At the HSE06 level, tin substituting for gallium near the interface of amorphous Al₂O₃ on amorphous InGa₃Zn₂O₈ (at a depth of 1.1 Å in amorphous InGa₃Zn₂O₈ from interface 1, 4-fold coordinated by O) (remark: one site in one model; shallow levels aren't counted) shows a charge state stable throughout the band gap of amorphous InGa₃Zn₂O₈ of 1 e.